Computed values

Mo1 Nb1 Se1 Te3 (space group P3m1, No. 156)
functional: sX-LDA
net spin moment: 0.16 μB per atom